optB88-vdW gives In3AlSb4 [Pmm2, no. 25] (biaxially strained by +0.75% in the (100) plane) a calculated Eg of 0.00 eV.

PBE0 gives GaNbC2 [P63mc, no. 186] a calculated Eg of 1.44 eV.

B3LYP predicts that ScAlN2 [P4/mmm] has a calculated Eg of 2.29 eV.

DFT-PBE gives V2STe2 [P3m1, no. 156] (biaxially strained by -1.2% in the (0001) plane) a calculated Eg of 0.00 eV.

HSEsol predicts that PZT 50/50 [P4mm, no. 99] (biaxially strained by -1% in the (100) plane) has a calculated Eg of 3.52 eV.

HSEsol gives an isolated sheet of MoSSe a calculated Eg of 2.01 eV.

HSE06@PBE gives Pb2ZrSnO6 [Pmm2, no. 25] (-1.5% axial strain in the [100] direction) (remark: doubtful: the k-points may have missed a band edge, or a crossing of bands) a calculated Eg of 3.96 eV.

DFT (LDA) gives La2Ag2Hf3O10 [I4/mmm, no. 139] (using the La2Ag2Ti3O10 cell parameters) a calculated Eg of 1.91 eV.

PBE0@PBE predicts that ZnSiS3 [Cc, no. 9] (+3% axial strain in the [001] direction) has a calculated Eg of 4.26 eV.

DFT-HSE06 predicts that Rb2PbCdBr6 [P4/mmm, no. 123] (pressure: 1.5 GPa) has a calculated Eg of 1.23 eV.

DFT (LDA) predicts that InGa3Al2N6 [R3] (-3% biaxial strain in the (0001) plane) has a calculated Eg of 2.20 eV.

r2SCAN+rVV10 predicts that WAsI [P-6m2, no. 187] has a calculated Eg of 0.00 eV.

PW91 predicts that Cs4BiTaCl12 [R-3m, no. 166] has a calculated Eg of 1.12 eV.

DFT (LDA) gives a sheet of CdNi2Br6 (+1% uniaxial strain in its plane, at right angles to a shortest lattice vector) a calculated Eg of 0.58 eV.

r2SCAN+rVV10 predicts that WSnTe4 [P3m1, no. 156] has a calculated Eg of 0.00 eV.

rev-vdW-DF2 predicts that ScGe2SbS5 [P3m1, no. 156] has a calculated Eg of 0.78 eV.